DFT results

Formula & Symmetry & Theory & Mean Dy Bader volume [Å^3] & Mean Pd Bader volume [Å^3] & Mean Ge Bader volume [Å^3] \\
\hline
DyPd2Ge2 & I4/mmm & r2SCAN & 17.2 & 18.9 & 17.8 \\